DFT results

Compound  Symmetry  System  Theory  Remark  Result
monoclinic CuGaTeS  Cc  Cu-site Tm  HSE06 hybrid DFT  further charges may be stable; 4f levels left out  transition level above valence band (+2/0) 0.88 eV; transition level below conduction band (+2/0) 0.75 eV
Cu2CdSiS4  Pmn21  N on S's site, site 2a at 0 0.71 0.34  r²SCAN with HSE06 band edges  further charges may be stable  zero phonon line (electron capture at charge 0) 1.68 eV; relaxation energy (electron capture at charge 0) 0.18 eV; mean phonon energy (electron capture at charge 0) 49 meV; classical barrier to nonradiative capture (electron capture at charge 0) 3.06 eV; emission peak if radiative (electron capture at charge 0) 1.50 eV; emission width at 300 K (electron capture at charge 0) 0.26 eV
La3Mg2Au3Tl  Amm2  neutral Mg vacancy, Mg-rich  r2SCAN meta-GGA  -  unrelaxed formation energy 1.61 eV
monoclinic Sr2Bi2O2S3  C2/m  vacant Bi site, in the growth that favours it most  r²SCAN with HSE06 band edges  further charges may be stable  formation energy with Fermi level at valence band top (charge +3) 1.23 eV; formation energy with Fermi level at valence band top (charge +1) 2.01 eV; formation energy with Fermi level at valence band top (charge 0) 3.36 eV; formation energy with Fermi level at valence band top (charge -1) 3.68 eV; formation energy with Fermi level at valence band top (charge -2) 4.41 eV; formation energy with Fermi level at valence band top (charge -3) 5.35 eV
AgInSe2  P3m1  (10-10) surface, ending in half a plane of InSe over AgSe  r²SCAN+rVV10  -  work function 5.33 eV
hexagonal Ba2RhCu  P6_3/mmc  -  r²SCAN+rVV10  -  exfoliation energy 37.2 meV/Å²; exfoliation energy 154 meV/atom; layer states at Fermi level 0.64 per eV per atom; layer work function 2.83 eV; layer net moment 0.66 μB per formula unit
monoclinic Ag2CdSiTeSe3  Cm  vacant Te site  DD-RSH-CAM  -  transition level above valence band (+2/0) 0.51 eV; transition level below conduction band (+2/0) 1.00 eV; transition level above valence band (0/-1) 1.17 eV; transition level below conduction band (0/-1) 0.34 eV; transition level above valence band (-1/-2) 1.33 eV; transition level below conduction band (-1/-2) 0.19 eV
La3AgSiS7  P63  S vacancy, site 6c at 0.12 0.59 0.77, in the growth that favours it most  r²SCAN with HSE06 band edges  further charges may be stable  formation energy with Fermi level in mid gap 1.24 eV